Calculations on chalcopyrite MgGeAs2 (bands: hse06, direction: fastest, kelvin: 300, field: 100, length: 50, screening: 0.002) with ensemble Monte Carlo (on r2SCAN's valleys corrected by HSE06, with an input set by hand) (remark: with an input chosen by hand) yield an average electron velocity over the first 50 nm at 100 kV/cm of 1.11 10⁷ cm/s and an electron mobility parallel to the electric field (Monte Carlo) of 17000 cm²/Vs.
With ensemble Monte Carlo (on r2SCAN's valleys corrected by HSE06, with an input set by hand), we obtain for wurtz-stannite Cu2CdSiS4 (bands: hse06, direction: fastest, kelvin: 300, field: 100, length: 50, alpha: 1.29) (remark: with an input chosen by hand) an average electron velocity over the first 50 nm at 100 kV/cm of 2.01 10⁷ cm/s and an electron mobility parallel to the electric field (Monte Carlo) of 500 cm²/Vs.